Calculated properties

Y substituting for Ca neighboring a H interstitial in fluorite CaF2 (C_4v-symmetric defect with net charge 0) was studied in r²SCAN, where its length of the defect's H-Y bond equals 2.212 Å and its net integrated spin magnetization equals 0 μ_B.